## triclinic CuGeF6 [P-1]
HSE06 results
calculated band gap: 4.49 eV

## SrMg2Hg2 [I4/mmm]
HSE06 results
calculated band gap: 0.00 eV

## Ba2CaRuSe6 [I4/m], -2.4% biaxial strain in the (001) plane
HSE06 results
calculated band gap: 1.10 eV

## YHCl2 [P63/mmc]
HSE06+D3(BJ) results
calculated band gap: 5.34 eV